At the r2SCAN level, monoclinic NaAgI2O6 (P21/c) shows a volume of 15.1 Å³ per atom.